DFT (LDA) gives In$_{4}$Ga$_{4}$Se$_{6}$TeS (Amm2, orthorhombic) a DOS near E$_{F}$ (about ±0.4 eV) of 0.069 states/eV per atom.
PBE+D3(BJ) predicts that Ga2TeSe (P3m1) has an effective mass of electrons of 0.08 m₀.
PET-MAD-S 1.6 (machine-learned potential) predicts that Cs$_{3}$KCl$_{4}$ (Pm$\bar{3}$m, cubic) has a v$_{t}$ (polycrystal) of 1.574 km s⁻¹ and a Θ$_{D}$ (elastic) of 152.2 K.
DFT (PBEsol) predicts that a SrZn$_{2}$Sb$_{2}$(10$\bar{1}$1) slab (P$\bar{3}$m1, trigonal) (6.9 Å film) has an E$_{vac}$ − E$_{VBM}$ of 4.3 eV.
DFT (r2SCAN) predicts that TiGeSi (Fdd2, orthorhombic) has a theoretical energy band gap of 0.0 eV.
r2SCAN+rVV10 gives a V$_{In}^{0}$ center in In$_{2}$GaAl$_{3}$As$_{6}$ (C2/m, monoclinic) (36-atom cell) a DOS near E$_{F}$ (about ±0.4 eV) of 0.343 states/eV per atom.
vdW-DF-cx predicts that a PdNi(001) slab (Pmmn, orthorhombic) (21.6 Å film) has a DOS near E$_{F}$ (about ±0.2 eV) of 1.738 states/eV per atom, a spin polarisation of the electronic states near the Fermi level of -81.39 % and a maximum site-projected spin moment of 0.851 Bohr magnetons.
DFT (PBE) predicts that the (001) surface of AuInSn (C2/m) (11.6 Å film) has a work function φ of 4.0 eV.
SevenNet-l3i5+D3(BJ) (machine-learned potential) gives a V$_{Ba}^{0}$ center in matlockite-type BaFCl (P4/nmm, tetragonal) (24-atom cell, from the pure elements) a defect formation energy of 10.5 eV.
PBE+D3(BJ) predicts that a 2D sheet of BiSb$_{5}$Se$_{9}$ has a theoretical energy band gap of 0.6 eV.
DFT (r2SCAN) gives the (100) surface of GaAl4P5 (I-4) (8.7 Å film) a theoretical smallest direct gap of 1.255 eV.
DFT (LDA) predicts that Ta$_{2}$Ti$_{2}$P$_{3}$N (I4/mmm, tetragonal) has a heat of formation of -0.9 eV atom⁻¹.
HSEsol gives a Sn$_{2}$Sb$_{2}$Se$_{5}$(010) slab (Cm, monoclinic) (5.9 Å film) an E$_{vac}$ − E$_{VBM}$ of 5.4 eV.
SevenNet-0 (machine-learned potential) predicts that a MgAl$_{5}$(010) slab (C2/m, monoclinic) (7.3 Å film) has an E$_{surf}$ of 0.7 J/m².
DFT (PBEsol) gives Ni$_{4}$AuCuSn$_{2}$ (R$\bar{3}$m, rhombohedral) a DOS near E$_{F}$ (about ±0.4 eV) of 0.543 states/eV per atom.
DFT (r2SCAN) gives the (100) facet of magnesium metagermanate (MgGeO$_{3}$) (C2/m, monoclinic) (11.6 Å film) an electron affinity χ of 4.9 eV.